Computed values

bare (101̄0)-oriented β-Si₃N₄ surface, C atom (bonded to 2 H, C and S) of intact adsorbed EtSH, coverage = 0.76/nm2 | r2SCAN ΔSCF on r2SCAN+rVV10 geometries (remark: its lab check passed, but had no case like this; less sure, as electrons probably drifted into a level that the hole pulls down) | C 1s core-level binding energy (CLBE, from the surface's pre-adsorption vacuum level, aligned to one measured peak) 292.16 eV
bare 4H-SiC(11-20), C atom (bonded to H and 2 C, and to Si of the surface; one of 2 alike) of intact adsorbed aniline, coverage 0.93 per nm² | r2SCAN ΔSCF on r2SCAN+rVV10 geometries | C 1s core-level binding energy (CLBE, from the surface's pre-adsorption vacuum level, aligned to one measured peak) 289.42 eV | C 1s core-level shift with respect to the substrate line 1.62 eV | initial-state contribution to the C 1s core-level shift relative to the substrate peak 0.84 eV | C 1s final-state shift vs. the substrate line 0.78 eV
bare (110) face of InP, C atom (bonded to 3 H and N; one of 2 alike) of intact adsorbed SiMe3(NMe2), coverage = 0.68/nm2 | PBEsol ΔSCF on r2SCAN+rVV10 geometries (remark: its lab check passed, but had no case like this) | C 1s core-level binding energy (CLBE, from the surface's pre-adsorption vacuum level, aligned to one measured peak) 290.47 eV
bare (111) face of Cu₂O, C atom (in C3H9Si; bonded to 3 H and Si; one of 2 alike) of reacted SiMe3Cl (split into C3H9Si (on Cu and O) and Cl (on Cu)), coverage = 0.81/nm2 | PBEsol ΔSCF on r2SCAN+rVV10 geometries (remark: its lab check passed, but had no case like this; another termination may be more stable; the surface is metastable, as it has a lower form; includes a rearrangement of the slab; other products may be lower) | C 1s core-level binding energy (CLBE, from the surface's pre-adsorption vacuum level, aligned to one measured peak) 289.19 eV
hydroxyl-covered monoclinic HfO₂(1̄11) with OH densities of 2.3 nm⁻² (terminal) and 2.3 nm⁻² (bridging), C atom (in C8H19N2OW; bonded to N and 3 C; one of 2 alike) of the adsorbed product of the step O-W(NtBu)2(NMe2)* + H2O → O-W(NtBu)2(OH)* + HNMe2 (earlier: W(NtBu)2(NMe2)2 binds at O-H and loses NMe2 as HNMe2), coverage = 0.76/nm2 | HSE06 ΔSCF on r2SCAN+rVV10 geometries (remark: its lab check passed, but had no case like this; the product may have lower forms) | C 1s core-level binding energy (CLBE, from the surface's pre-adsorption vacuum level, aligned to one measured peak) 291.07 eV
amorphous Al₂O₃ bearing 7.2 OH groups per square nanometer, C atom (in C12H33N4Zr; bonded to 3 H and C; C-C 1.52 Å; one of 3 alike) of reacted Zr(NEtMe)4 (turned into C12H33N4Zr (with H from the slab, on O)), coverage = 0.45/nm2 | PBEsol ΔSCF on r2SCAN+rVV10 geometries (remark: its lab check passed, but had no case like this; one small patch, and a learned potential made the glass; the surface is metastable, as it has a lower form; other products may be lower) | C 1s core-level binding energy (CLBE, from the surface's pre-adsorption vacuum level, aligned to one measured peak) 290.22 eV
hydroxylated wurtzite ZnO(0001) surface with 5.6 OH per nm² in bridge sites, C atom (bonded to 3 H and N; one of 4 alike) of intact adsorbed SiMe2(NMe2)2, coverage = 0.92/nm2 | HSE06 ΔSCF on r2SCAN+rVV10 geometries (remark: its lab check passed, but had no case like this; the slab has an unscreened polarization field; the slab's own field lowers the top's lines by roughly 0.2 eV against the substrate's; a bond of the surface opens) | C 1s core-level binding energy (CLBE, from the surface's pre-adsorption vacuum level, aligned to one measured peak) 288.99 eV
clean Al(111), C atom (in C5H5; bonded to H and 2 C; one of 4 alike) of the adsorbed product of the step CoCp2 → Co(C5H5)* + C5H5*, coverage = 0.91/nm2 | PBEsol ΔSCF on r2SCAN+rVV10 geometries (remark: its lab check passed, but had no case like this; the product may have lower forms) | C 1s core-level binding energy relative to E_F (calibrated against one experimental peak) 284.22 eV